{"compound": "LiZnCl3", "space_group": "Cmc21", "system": "2D sheet, 3-layer", "method": "LDA", "electron affinity (EA) [eV]": 3.73}
{"compound": "In3GaPAs3", "space_group": "Cm", "system": "(010) surface, 10.5 Å film", "method": "PBEsol+D3", "calculated direct gap E_g,dir [eV]": 0.876}
{"compound": "PdAu4Ag4", "space_group": "I4/mmm", "method": "EAM (force field)", "remark": "without LO-TO splitting", "highest-frequency Γ mode without LO–TO splitting [cm⁻¹]": 156}
{"compound": "Sc8P3S4O", "space_group": "R-3m", "system": "S-site Te (site 1 of 2), 1/8 substitution", "method": "r²SCAN", "lattice parameter a [Å]": 7.351, "unit-cell parameter c [Å]": 18.22, "average distance from the dopant site to its 6 nearest neighbors [Å]": 2.907, "volume change per atom [%]": 2.510}